[r2SCAN+rVV10] low-cristobalite SiO2(101) carrying 4.9 single (Q³) SiOH groups per 100 Å², reaction O-H* + Si2Cl6 + NMe3 → O-Si(SiCl3)Cl2* + NMe3·HCl (first ligand exchange; SiCl3 = trichlorosilyl), calculated in a cell of 1.63 square nanometers: highest occupied orbital energy E_HOMO of the unreacted slab (vacuum level at zero) = -8.31 eV, E_LUMO − E_vac of the slab before reaction = -1.60 eV
[r2SCAN+rVV10] NH2/NH-terminated β-Si3N4(0001) (6.0 and 6.0 nm⁻², respectively), reaction N-SiH2(NMe2)* + NH3 → N-SiH2(NH2)* + HNMe2 (co-reactant's ligand exchange; following N-H* + SiH2(NMe2)2 → N-SiH2(NMe2)* + HNMe2; the grafted Si is bonded to one NH of the surface), calculated in a cell of 1.50 square nanometers: highest occupied orbital energy E_HOMO of the unreacted slab (vacuum level at zero) = -4.37 eV, E_LUMO − E_vac of the slab before reaction = -0.58 eV, Δμz per cell at the TS relative to the surface before reaction (z along the outward normal) = 0.16 e Å